Simulation summary

Calculations on scandium- and niobium-codoped Hf0.5Zr0.5O2, space group Pbcn (No. 60), cation-site fractions 12.5% Sc and 12.5% Nb (stress-free, one quasi-random Hf12Zr12Sc4Nb4O64 cell) with r2SCAN+rVV10 yield a CN_eff(Sc) of 5.8, a mean Sc bond length of 2.106 angstrom, a CN_eff(Hf) of 5.8, a mean Hf bond length of 2.077 angstrom, a CN_eff(Zr) of 5.8 and a mean Zr bond length of 2.091 angstrom.
Calculations on monoclinic (P21/c) HfO2 with Sc on 6.25% of the cation sites and compensating vacancies on 1.56% of the O sites (clamped to the polar phase's (001) plane at 0% biaxial strain, in its own lowest orientation, one quasi-random Hf30Sc2O63 cell) with r2SCAN+rVV10 yield a CN_eff(Sc) of 6.1, a mean Sc bond length of 2.124 angstrom, a CN_eff(Hf) of 6.7, a mean Hf bond length of 2.121 angstrom, a CN_eff(O) of 3.4 and a mean O bond length of 2.122 angstrom.
With r2SCAN+rVV10, we obtain for Pca2₁ Hf0.5Zr0.5O2 with 6.25% Sc on cation sites, compensated by vacancies on 1.56% of O sites ((111) film at +3% biaxial strain, one quasi-random Hf15Zr15Sc2O63 cell) a CN_eff(Sc) of 5.9, a mean Sc bond length of 2.138 angstrom, a CN_eff(Hf) of 6.5, a mean Hf bond length of 2.140 angstrom, a CN_eff(Zr) of 6.4 and a mean Zr bond length of 2.148 angstrom.
Calculations on Hf0.5Zr0.5O2 in the tetragonal P42/nmc phase with 3.12% scandium and 3.12% phosphorus substitution on the cation sublattice (stress-free, one quasi-random Hf15Zr15ScPO64 cell) with r2SCAN+rVV10 yield a CN_eff(Sc) of 6.7, a mean Sc bond length of 2.172 angstrom, a CN_eff(Hf) of 6.5, a mean Hf bond length of 2.132 angstrom, a CN_eff(Zr) of 6.6 and a mean Zr bond length of 2.145 angstrom.
With r2SCAN+rVV10, we obtain for Pca2₁ Hf0.5Zr0.5O2 with 12.5% Sc on cation sites, compensated by vacancies on 3.12% of O sites ((111) film at 0% biaxial strain, one quasi-random Hf14Zr14Sc4O62 cell) a CN_eff(Sc) of 6.2, a mean Sc bond length of 2.137 angstrom, a CN_eff(Hf) of 6.6, a mean Hf bond length of 2.127 angstrom, a CN_eff(Zr) of 6.5 and a mean Zr bond length of 2.139 angstrom.
Calculations on HfO2 with the monoclinic P21/c structure and dual cation substitution by Sc (6.25%) and Nb (6.25%) (stress-free, one quasi-random Hf28Sc2Nb2O64 cell) with r2SCAN+rVV10 yield a CN_eff(Sc) of 6.5, a mean Sc bond length of 2.143 angstrom, a CN_eff(Hf) of 6.7, a mean Hf bond length of 2.124 angstrom, a CN_eff(Nb) of 6.5 and a mean Nb bond length of 2.043 angstrom.
Calculations on P42/nmc tetragonal ZrO2, Sc on 6.25% of cation sites, compensating O vacancies on 1.56% of O sites (clamped to the polar phase's (111) plane at -1% biaxial strain, in its own lowest orientation, one quasi-random Zr30Sc2O63 cell) with r2SCAN+rVV10 yield a CN_eff(Sc) of 6.3, a mean Sc bond length of 2.146 angstrom, a CN_eff(Zr) of 6.8, a mean Zr bond length of 2.156 angstrom, a CN_eff(O) of 3.4 and a mean O bond length of 2.155 angstrom.
Calculations on polar orthorhombic Hf0.5Zr0.5O2 whose cation sites are 3.12% Al and 3.12% Sc, with 1.56% of the O sites vacant to compensate (stress-free, one quasi-random Hf15Zr15AlScO63 cell) with r2SCAN+rVV10 yield a CN_eff(Sc) of 6.8, a mean Sc bond length of 2.163 angstrom, a CN_eff(O) of 3.3 and a mean O bond length of 2.122 angstrom.